Calculated properties

At the HSE level, a neutral Zr monovacancy in a sheet of S6 Ti1 Zr2 (periodic cell with 27 atoms) (remark: doubtful) shows an E_vac − E_CBM of 5.22 eV.
At the PBEsol+DMFT level, Ga incorporated on the Al sublattice (next to 3 Co) in Al3 Co1 Cu1 (space group R3m, no. 160) (1 of 21 replaced) shows a maximum dynamically screened moment of a d shell in the paramagnetic state of 0.466 μ_B and a largest unscreened (instantaneous) d-shell local moment of 1.473 μ_B.
At the rVV10 level, a neutral Se monovacancy (site 3 of 4) in Pt1 Se2 Te2 Zr1 (space group P3m1, no. 156) (periodic cell with 36 atoms) shows a D(E) averaged from about 0.4 eV below to about 0.4 eV above E_F of 0.468 states/eV per atom.
According to HSE, an Ag1 In8(100) slab (space group I4/mmm, no. 139) (4.9 Å thick) has a work function Φ of 4.23 eV.
According to r2SCAN+D3(BJ), La2AgP2O (space group C2/m) has an atomic volume of 20.8 Å³/atom.
At the vdW-DF2 level, Bi incorporated on the Si sublattice (5-fold site) in Ca1 Cu4 Si3 (space group P4/mmm, no. 123) (1 of 12 replaced) shows a D(E) averaged from about 0.4 eV below to about 0.4 eV above E_F of 0.341 states/eV per atom.
At the r2SCAN+SOC level, Bi1 Pd6 Zn1 (space group P4/mmm, no. 123) shows a D(E) averaged from about 0.4 eV below to about 0.4 eV above E_F of 0.651 states/eV per atom.
According to GGA-PBEsol, a neutral Pt monovacancy (site 1 of 3) in Ca2 Ga3 Hf1 Pt4 (space group P4̄m2, no. 115) (periodic cell with 30 atoms) has a D(E) averaged from about 0.4 eV below to about 0.4 eV above E_F of 0.539 states/eV per atom.